Simulation summary

- PbGe7 (space group P3m1): DFT-r2SCAN electronic density of states near the Fermi level (within about 0.4 eV) 0.111 states/eV per atom
- CuAu-type NiPt: MACE-MPA-0 (machine-learned potential) (remark: doubtful: the cell and its end members may not have kept one structure) mixing energy relative to Pt and Ni in the Fm-3m structure -93.83 meV per atom
- elemental silver (space group Fm-3m), Pt_Ag center, 1 in 27: PW91 (remark: doubtful: it includes the strain energy of another functional's geometry) substitution energy E_sub -0.21 eV
- SnSi2Ge3 (space group P3m1), V substituting for Sn, 1 in 4: DFT-PBEsol electronic density of states near the Fermi level (within about 0.4 eV) 0.195 states/eV per atom, spin polarization ratio near the Fermi energy 38.22 %, total magnetic moment per cell 1.127 Bohr magnetons, highest spin moment of any atom 1.183 Bohr magnetons
- TiMo2 (space group Fmmm), (010) surface, 4.6 Å film: DFT-PBE surface energy γ 2.44 J/m^2
- ZrTiS₄ (space group P2₁/m), (010) surface plane, 7.5 Å film: DFT-PBEsol electron affinity 5.29 eV
- cobalt (space group Fm-3m), (111) surface plane, 4.0 Å film: LDA (VWN) (remark: doubtful: it includes the strain energy of another functional's geometry) surface energy γ 2.62 J/m^2 [measured: Co (Fm-3m): mean surface energy 2.282 J/m² (high temperature, near melting point)]
- FeNiSi₄ (space group R-3m), (11-20) surface plane, 7.6 Å film: DFT-PBE (remark: doubtful) theoretical E_gap 0.00 eV
- Cu₃BrI₂ (space group Imm2), (100) surface plane, 6.3 Å film: DFT-HSE06 E_vac − E_VBM 6.00 eV
- PtCuTeS (space group I-4m2): DFT-PBEsol formation energy from the elements -0.04 eV per atom
- VCr₂Se₂Te₄, freestanding sheet: DFT-r2SCAN (remark: doubtful) work function Φ 5.03 eV
- carbon (space group R-3m), freestanding sheet, 1 layer: optB86b-vdW (remark: doubtful: differences from other cells or methods may come from unequal k-meshes, smearings or other settings; without LO-TO splitting) highest optical phonon frequency at Γ 1565 cm^-1